neptunium(IV) bromide (NpBr₄) (space group No. 141), (100) plane strained biaxially by +2.25% by OFR2 → largest spin moment on one atom 3.185 μB
CrSn₂TaO₈ (space group No. 71) by DFT (r2SCAN) → largest spin moment on one atom 2.559 μB